Calculations on ordered CoGa₀.₅Al₀.₅ in P4/mmm, #123 with r2SCAN yield an unscreened Drude plasma energy of 4.24 eV, a lowest principal unscreened plasma frequency of 4.04 eV, a lowest volume plasmon energy Ep of 19.16 eV, a LSPR quality factor −ε′/ε″ (λ = 633 nm) of 0.02, a fraction of incident sunlight absorbed by an opaque specimen of 48 % and a luminous transmittance of a 10 nm thick film of 28 %. With r2SCAN, we obtain for Pd8Si in I4/mmm an unscreened Drude plasma energy of 5.60 eV, a lowest principal unscreened plasma frequency of 5.35 eV, a LSPR quality factor −ε′/ε″ (λ = 633 nm) of 0.66, a fraction of incident sunlight absorbed by an opaque specimen of 28 %, a luminous transmittance of a 10 nm thick film of 24 % and a width of the hyperbolic region of 0.00 eV. Calculations on Pt₂SrO₄ in I4₁/a, #88 with r2SCAN yield an unscreened Drude plasma energy of 2.22 eV, a lowest principal unscreened plasma frequency of 1.94 eV, a lowest volume plasmon energy Ep of 2.13 eV, a transparency bandwidth above the plasmon resonance of 0.54 eV, a LSPR quality factor −ε′/ε″ (λ = 633 nm) of 0.23 and a fraction of incident sunlight absorbed by an opaque specimen of 54 %. Calculations on In₄CuCa in Cmcm, #63 with r2SCAN yield an unscreened Drude plasma energy of 5.09 eV, a lowest principal unscreened plasma frequency of 4.72 eV, a lowest volume plasmon energy Ep of 11.50 eV, a LSPR quality factor −ε′/ε″ (λ = 633 nm) of 0.77, a fraction of incident sunlight absorbed by an opaque specimen of 26 % and a luminous transmittance of a 10 nm thick film of 17 %.